1. ordered Sr₀.₅Ca₀.₅Ga (space group No. 38), (010) slab, 6.2 Å film: DFT-HSE06 (remark: doubtful: it includes the strain energy of another functional's geometry) surface energy 0.6 J/m²
2. Sn₃Ge₃Se₄Te₂ (space group No. 8), iodine replacing tellurium (ITe) (next to 4 Ge and 2 Sn), 1 in 6: DFT-r2SCAN theoretical widest gap near the Fermi level 0.331 eV, theoretical gap between filled and empty levels 0.000 eV
3. Cd₂GeAs₄ (space group No. 62): optB88-vdW (remark: doubtful: it includes the strain energy of another functional's geometry) energy of formation -0.1 eV per atom
4. Sc₃AuGa₂ (space group No. 123): PET-OMat-S (machine-learned potential) volume 19 Å³ per atom